Calculated properties

Crystal, Symmetry, Theory, Result
Ti6GaSi, Pm-3, DFT-PBEsol, density of states within about 0.2 eV of the Fermi level 1.368 states/eV per atom; shear modulus (Hill average) 62.91 GPa; Young's modulus (Hill average) 163.0 GPa; elastic constant C11 224.8 GPa; elastic constant C12 86.73 GPa; elastic constant C44 59.13 GPa
LaHgHfAs3, P21/m, DFT (LDA), density of states within about 0.4 eV of the Fermi level 0.275 states/eV per atom